| formula | symmetry | case | method | calculated electronic band gap [eV] |
|---|---|---|---|---|
| tetragonal Ca2Mg3La(101) | P4/mmm | 11.1 Å thick | DFT-r2SCAN | 0.00 |
| WCo5 | P-62m | (10-10) surface, 15.1 Å film | DFT-HSE06 | 0.00 |
| rhombohedral CsIBr2(10-10) | R-3m | 14.8 Å thick | HSE12 | 3.30 |
| rhombohedral Ga3AlN2P2(11-20) | R3m | 8.8 Å thick | DFT-HSE06 | 1.30 |
| orthorhombic Bi4S3Se3(110) | Pmc21 | 7.8 Å thick | DFT-HSE06 | 1.76 |
| tetragonal KNaLaNbO5 | P4/nmm | - | DFT-HSE06 | 5.09 |
| trigonal Zr2Ni4ZnAl(10-10) | P-3m1 | 7.0 Å thick | DFT-HSE06 | 0.00 |
| trigonal RbLiHgF6 | P312 | - | DFT-PBEsol | 0.00 |